| formula | space group | method | result |
|---|---|---|---|
| Mn3 Rh1 | Pm-3m | AM05 | mean density of states in a window of roughly ±0.2 eV centred on E_F 1.444 states/eV per atom; average Fermi velocity 3.117 10⁵ m/s |
| Ag2 Cs2 Hf1 S1 Se3 | P1 | DFT (r2SCAN) | highest Gamma-point phonon wavenumber of the calculated cell 351.0 cm-1; mixing enthalpy with respect to C222 Cs2Ag2HfSe4 and C222 Cs2Ag2HfS4 0.538 meV/atom |